Simulation summary

| compound | method | remark | minimum adatom–W distance at the TS of the lowest-barrier hop [Å] | vertical distance above the clean surface's outermost atom at the saddle of the minimum-barrier hop [Å] | Bader charge at the transition state of the lowest-barrier hop [e] | abs(m_s) of the adatom from Hirshfeld partitioning, saddle point of the lowest-barrier hop [μB] |
|---|---|---|---|---|---|---|
| single Mo adatom on the W(110) surface whose outermost layer is one-quarter Zn | r2SCAN+rVV10 | the added element's arrangement is assumed | 2.31 | 1.61 | 0.05 | 1.29 |